{"formula": "isolated Au adatom on F-covered Si(111) (F bound 1:1 to the top-layer Si atoms)", "xc": "r2SCAN+rVV10", "remark": "this method missed its lab check on barriers; the adatom is metastable, as it's lower once it enters or rearranges the surface; it may sink or react before it hops; may depend on the cell and k-mesh; an idealized termination", "lowest hopping diffusion barrier [eV]": 0.045}
{"formula": "single W adatom on Ag-substituted Cu(111) (Ag in 1/4 of the top layer)", "xc": "r2SCAN+rVV10", "remark": "not checked against measurements; the added element's arrangement is assumed", "lowest hopping diffusion barrier [eV]": 0.490, "surface exchange barrier [eV]": 0.839}